According to GGA-PBEsol, random substitution of aluminum by molybdenum in copper dialuminide in I4/mcm, No. 140 (c = 11.9/100 per lattice site, or 18% relative to Al sites only) (remark: a cell changed shape, which a film might not allow) has a typical Mo–Mo NN distance of 2.70 Å, a typical separation of Mo from its nearest Cu neighbour of 2.64 Å, a typical separation of Mo from its nearest Al neighbour of 2.63 Å, a typical Cu–Cu NN distance of 2.37 Å, a typical separation of Cu from its nearest Al neighbour of 2.46 Å and a typical Al–Al NN distance of 2.73 Å. At the HSE06-D3(BJ)//r²SCAN+rVV10 with a ωB97M-V cluster correction level, the etch step (*O)2SiCl2 + Cl2(g) → (*O)SiCl3 + *OCl (Cl2 breaking the Si-O back bond; once the site has reacted with 1 HCl) on hydroxylated α-cristobalite SiO2(101) (4.9 OH/nm², single silanols) (A_cell = 1.63 nm²) (remark: not checked against measurements) shows an energy of adsorption before reaction (negative = favourable) of -0.34 eV and a ΔE (separated reactants → product) of 1.29 eV. At the PBEsol on HSE06 geometries level, Cl substituting for O next to Hf substituting for Zr in monoclinic zirconium dioxide in P2_1/c, No. 14 (charge 0, spin 1/2, on the O site with 3 Zr at a mean 2.09 Å, about C1 symmetry, nucleus: Zr with 7 O at 2.06 to 2.30 Å, 3.3 Å from the atom with the most spin) (remark: hardly checked against measurements for such a metal; the orbital term is left out, and may be large; the isotropic part lacks core polarization) shows a Zr-91 spin-dipolar hyperfine constant A_dip (A∥ = A_iso + 2A_dip) of -0.98 MHz. According to HSE06-D3(BJ)//r²SCAN+rVV10, the reaction PH2C(CH3)3(g) → PHC(CH3)3* + H* (dissociative adsorption; PHC(CH3)3 goes to the Ga atom and H to the As atom) at the two atoms of one dimer (bare Ga and bare As) on clean GaAs(001)-c(4×4)α (the dimer is the middle one of its block, 1.28 nm² cell) (remark: not checked against measurements) has a ΔE_ads before reaction (negative if bound) of -1.53 eV and a reaction energy ΔE, separated reactants → product of -0.88 eV. According to RPBE//rev-vdW-DF2, the reaction Mo(PhEt)2* → Mo(PhEt)* + PhEt* on Mo(110) precovered with 9.1 NH per nm² (1.75 nm² cell, PhEt: ethylbenzene) (remark: the layer has a lower arrangement that the search missed; the path may rise further; only an estimate, as no saddle converged) has an apparent activation barrier, referenced to the gas-phase reactant of 3.60 eV. According to LAK on r²SCAN geometries, cubic BN (F-43m) doped with Sn on 1.56% of the B sites (1.3×10²¹ cm⁻³) (periodic neutral impurities, r2SCAN lattice of the undoped host, spin-orbit coupling neglected) (remark: the same calculation in HSE06 missed its lab check) has a calculated change in E_g with doping (host-like valence edge to host-like conduction edge) of -0.122 eV. At the r²SCAN+rVV10 level, PH3 on clean RuO2(110) (coverage 0.85 per nm², reacted: split into PH2 (on O and Ru) and H (on Ru), 1 P-H bond opened) (remark: this method missed its lab check; the slab's magnetism is unchecked; the slab's magnetism is probably much exaggerated; other products may be lower) shows an energy change on reactive adsorption of the gas-phase molecule (negative if exothermic) of -2.24 eV. At the ωB97M-V/SMD//B3LYP-D4 level, the aqueous Si(OH)2F-OSiH3 + HF2⁻ reaction (Si–O cleavage, SiO2 cluster model) (microsolvated by 4 extra waters, 1 mol/L etchant, associative route) (remark: this method missed its lab check) shows an E_elec(PC) rel. to isolated reactants of -81.4 kJ mol⁻¹. According to ωB97M-V//ωB97X-D3(BJ), gaseous Ti(OMe)3(OSiMe3) (name: trimethoxo(trimethylsiloxo)titanium) has a Ti(3d) character of the attached electron's orbital at the anion's equilibrium geometry of 81 %, an O(2p) character of the attached electron's orbital at the anion's equilibrium geometry of 8 %, a fraction of the relaxed anion's excess-electron orbital outside the occupied free-atom shells of 8 % and a root-mean-square orbital radius r_rms of the excess electron (relaxed anion) of 1.2 Å. At the HSE level, La_Al with added H near the a-Al2O3/a-InGaZnO4 interface (d_int = 1.1 Å (in a-Al2O3, from interface #1)) (remark: one site in one model; includes a wider rearrangement of the stack; not checked against measurements) shows an E_B, positive when bound, relative to interstitial H 5.2 Å deep in amorphous Al2O3, E_F = E_VBM of amorphous InGaZnO4 of 0.51 eV, an E_b (positive if bound) vs. interstitial H 5.2 Å into amorphous Al2O3, E_F at mid-gap of amorphous InGaZnO4 of 0.51 eV and a binding energy relative to interstitial H 5.2 Å into amorphous Al2O3, bound positive, Fermi level at the amorphous InGaZnO4 conduction band edge of 0.51 eV. At the r²SCAN+rVV10 level, an unsupported 6-cation-layer Hf0.5Zr0.5O2 (101) slab cleaved from the tetragonal P42/nmc phase (indexed on a 3.6 × 3.6 × 5.2 Å cell, Hf and Zr in alternate planes, 1×2 cell, bare, doped with 2 Y for Hf and 1 O vacancy per 90 Å² cell, dopants in the second cation layer at the face with the lower vacuum level before doping) (remark: not checked against measurements; the k-mesh can miss a band edge) shows an ionisation energy at the face with the higher vacuum level before doping of 7.30 eV, an E_vac − E_VBM at the face with the lower vacuum level before doping of 6.95 eV, an electron affinity of the surface that had the higher vacuum level before doping of 2.82 eV, an electron affinity at the face with the lower vacuum level before doping of 2.47 eV and a calculated electronic band gap (counting any surface states) of 4.47 eV. At the HSE level, Ta substituting for Ge in argutite (germania) (lowest-energy configuration for each charge state) (remark: not checked against measurements) shows a charge-state +1 relaxation volume, Fermi level pinned to the valence band edge of 7.5 Å3, a relaxation volume in charge state +1 with the Fermi level at the conduction band minimum of 15.9 Å3, a rate of change of the formation energy with equibiaxial tensile strain in (001), charge +1, Fermi level at the top of the valence band of -120 meV/% and a strain derivative of the defect formation energy under uniaxial tension along [100], charge state +1, Fermi level at the VBM of -33 meV/%. At the RPBE level, O diffusion along the coincidence interface between Cu (111) and the N-terminated (0001) face of WC-type TaN (4:3 supercell match, relative rotation 30°, with the strain (-0.6% and -0.6%) applied to TaN) (remark: the same calculation in r2SCAN missed its lab check; an idealized interface) shows an interstitial O migration energy along [-101] of 0.50 eV and an interstitial O migration energy along [1-21] of 0.50 eV. According to r²SCAN, Ca on Y's site next to Hf on Y's site in cubic Y2O3 in Ia-3 (charge 0, on the Y site with 6 O at 2.25 to 2.33 Å and the Y site with 6 O at 2.28 Å, atom: Hf with 6 O at 2.05 to 2.21 Å, part of the defect) has a ground-state partial charge on hafnium from Bader analysis of 2.60 e. According to LAK on r²SCAN geometries, an In atom (with a share of the trapped electrons; neighbours O at 2.15, 2.25 and 2.32 Å; nearest metal Ga at 2.67 Å; 3.34 Å from the defect) at interstitial H (charge -1; as a hydroxyl; nearest metals Ga at 2.4 Å, Ga at 2.5 Å, In at 2.6 Å, In at 2.9 Å and Ga at 3.3 Å) in amorphous In-Ga-Zn oxide (In:Ga:Zn = 3:2:1) (remark: such values missed their lab check, which had only other elements; a learned potential made the glass; metals trap two of the electrons, and in HSE06 such forms are almost never as stable as charge +1) has an indium-115 quadrupolar coupling C_Q of -437 MHz and a η_Q of 0.45. According to r²SCAN, an O atom (bonded to 4 In; 3.67 Å from the defect) at interstitial H (charge -1; as H on metal; nearest metals In at 1.7 Å, In at 1.8 Å, In at 2.7 Å, Zn at 3.4 Å and Zn at 3.6 Å) in indium zinc oxide (amorphous, 5 In per 1 Zn) (remark: such values missed their lab check; a learned potential made the glass; usually not the lowest form at this charge) has a ¹⁷O C_Q of -2.13 MHz and a η_Q of 0.74. According to DFT-LDA, tetragonal (P42/nmc) HfO2 co-doped with 6.25 at.% Y and 3.12 at.% Mo (cation basis) (zero stress, one Hf29Y2MoO64 special quasirandom structure (SQS)) (remark: not checked against measurements; the tetragonal cell is distorted, and is tetragonal only on average; the cell is held, and may deform if free) has an ε_∞ (mean) of 5.28. At the r²SCAN+rVV10 level, calcium-doped wurtzite ZnO (41.7% of cation sites) (fully relaxed, one Zn28Ca20O48 SQS, lowest unconstrained polarization switching pathway found for 48 f.u.) (remark: not checked against measurements) shows a barrier height for polarization switching of 15.9 meV per formula unit. According to HSE06 on r²SCAN geometries, a primary knock-on nitrogen atom in boron nitride (hexagonal BN structure, atom with 3 B neighbours, 192 atoms at 0 K, lattice from r2SCAN+rVV10, recoil direction [0.76 -1 0.24 -0.22] (24° from a bond), passing 0.6 Å from the B atom 1.3 Å along the path, one run with a 32.6 eV recoil) (remark: not checked against measurements) has an E_stored (relaxed defect configuration) of 9.42 eV. According to GGA-PBEsol, the band of the antisymmetric Al-N stretch of NH bonded to three Al (7 modes per cell) on AlN(10-10), with one F on each top Al and one H on each top N (0.9 nm² per periodic cell) has an intensity-weighted mean harmonic frequency of 638 cm⁻¹. According to ωB97M-V/C-PCM//B3LYP-D4, the aqueous cleavage of the Ti-N bond of Ti(NH2)3-NHTi(NH2)3 (a cluster model of a nitrogen-rich nitride of Ti) by HCl (3 further explicit waters, etchant at 1 mol/L, its parts already together, direct path with no adduct) (remark: this method missed its lab check; the change with temperature is unreliable; the metal has fewer neighbors than in many solids, so may react far more easily than its film; the metal may hold too few waters; ωB97M-V's barriers on metals are below measured ones; forms with a further bridge, which can be much lower, were left out) has a log10 of the pseudo-first-order Eyring rate constant per bond in s⁻¹ at 80 °C and 1 mol/L preassociated etchant of 2.8. According to PBEsol ΔSCF on HSE06 geometries, a Ge atom (bonded to 3 Si at 2.40 to 2.55 Å; 2.0 Å from the defect's centre; 7.3 Å into the Si0.75Ge0.25 from the interface) at a Ge vacancy (charge 0; 6.3 Å into the Si0.75Ge0.25 from the interface) in a stack of SiO2/strained-Si0.75Ge0.25(001) (in-plane lattice constant of Si) (remark: atoms' shifts narrowly missed their lab check; one small model of the interface; the alloy is an ordered stand-in; not converged with the cell's size) has a Ge 2p core-level shift (CLS) referenced to the same atom in the defect-free cell of -0.32 eV and a Ge 2p initial-state shift referenced to the same atom without the defect of -0.02 eV. At the optB88-vdW//rev-vdW-DF2 level, W(CH3)6 adsorbed on the Si-terminated (112) surface of tetragonal WSi2 precovered with Si at 14.5 nm⁻² (slab cell with a surface area of 1.24 nm²) (remark: the same calculation in rev-vdW-DF2 missed its lab check on clean surfaces; an adsorbed state may be short-lived; the search may have missed a lower arrangement of the layer) shows an E_ads (negative if bound) of -0.79 eV. At the GGA-PBEsol level, the band of the skeletal bend at Sn bonded to six O (mixed with the Hf-O stretch of O bonded to Hf and three Sn; skeletal bend at Hf bonded to three Cl and three O; one mode per cell) at the reacting site after the step HfCl4 → HfCl3* + Cl* on clean (110) facet of rutile SnO2 (1.3 nm² per periodic cell) (remark: such values missed their lab check in r2SCAN+rVV10; the product may have lower forms; less sure, as it couples to atoms that were held) shows a wave number (harmonic) of 354 cm⁻¹. At the dielectric-dependent r²SCAN hybrid on r²SCAN geometries level, Sc on Si's site at the C core of the Lomer edge dislocation in SiC in F-43m (Burgers vector 1/2⟨110⟩, line along ⟨110⟩, glide plane (001), core structure: 5/7 ring, one defect per 12.3 Å of line) (remark: the same calculation in r2SCAN missed its lab check in Si; the crystal between the cell's cores is strongly sheared) shows a binding energy to the dislocation in charge state -1 (positive = attractive) of 2.81 eV. According to r²SCAN+rVV10, (001)-oriented polar orthorhombic HfO2 (space group Pca2_1) between short-circuited (110)-oriented tungsten electrodes (8 cation planes thick, bcc W strained to fit the film, abrupt single-domain model, polarization counted from cubic fluorite, with 1 O added for each outermost cation at its top interface, polarized away from the top interface, planes counted from the interface that the polarization points away from) (remark: not checked against measurements) has an average Bader charge of the cations in cation plane 1 of 2.64 e, an average Bader charge of the cations in cation plane 2 of 2.66 e, an average Bader charge of the cations in cation plane 3 of 2.65 e, an average Bader charge of the cations in cation plane 4 of 2.66 e, an average Bader charge of the cations in cation plane 5 of 2.66 e and an average Bader charge of the cations in cation plane 6 of 2.66 e. According to DD-PBE0 on HSE06 geometries, Te substituting for P next to a Ga vacancy defect in zinc-blende gallium phosphide (charge +1, spin 3/2, about C3v symmetry, nucleus: Te with 3 Ga at 2.68 Å, part of the defect, 3.52 Å from the atom with the most spin) (remark: the ground state is unsure) has a spin-up minus spin-down electron count in the atom's Voronoi cell of 0.165 electrons. At the PBEsol on HSE06 geometries level, an O vacancy (charge +1; spin moment 1 μB; 2.8 Å into the amorphous ZrO2 from the interface; nearest its centre are O at 1.6 Å, O at 1.6 Å and Zr at 1.6 Å) in a stack of all-amorphous ZrO2-on-SiO2 stack (remark: atoms' shifts narrowly missed their lab check; one small model of the interface; includes a wider rearrangement of the stack; atoms move off their sites) shows an initial-state O 1s core-electron binding energy shift (ΔCEBE) induced by the defect on one atom lying 3.2 Å from its centre, the highest in value of 3 classes at that radius of 0.69 eV, an initial-state O 1s BE with the defect minus that without it, for one atom 3.3 Å from the defect center of 0.59 eV, an initial-state O 1s BE with the defect minus that without it, for one atom 3.4 Å from the defect center of 0.01 eV, a defect-induced ΔE_B(Zr 3d) (initial state, one atom 3.5 Å from the defect center, lower of 2 distinct values there) of 0.09 eV and a change in Zr 3d binding energy on introducing the defect (initial-state model, single atom, higher in value of 2 kinds of site 3.5 Å from the defect centre) of 0.34 eV. At the GGA-PBEsol level, AlN:Ga,La (16.7 and 16.7 cat%, respectively), layered hexagonal structure with the layers fixed flat (zero stress, one Al32Ga8La8N48 special quasirandom structure (SQS)) (remark: not checked against measurements) shows a relative energy with respect to the wurtzite phase of 292.9 meV per formula unit. According to GGA-PBEsol, Ag diffusion along the coincidence interface of Cu(111) with O-terminated α-quartz SiO2(0001) (matched at 4:1 surface cells, rotated by 0°, SiO2 strained by 2.8% and 2.8%) (remark: the same calculation in r2SCAN missed its lab check; an idealized interface) has an E_m of the substitutional Ag–Cu vacancy pair along [-101] of 1.49 eV, an E_m of the substitutional Ag–Cu vacancy pair along [1-21] of 1.49 eV, an energy barrier for Ag interstitial or interstitialcy migration along [-101] of 1.51 eV and an energy barrier for Ag interstitial or interstitialcy migration along [1-21] of 1.51 eV. According to r²SCAN, La solute in rhenium in P6_3/mmc, No. 194 (remark: this method missed its lab check on differences between solutes; may not be converged with the cell's size; this route is in doubt) has an equilibrium activation enthalpy of vacancy-assisted diffusion, with its most stable site as the zero of energy of 3.86 eV. At the HSE06 on r²SCAN geometries level, an extra Au atom in amorphous Si2N2O (mean over cells' lowest sites) (remark: not checked against measurements; a learned potential made the glass) shows a transition level (+/−) above E_v of 2.10 eV.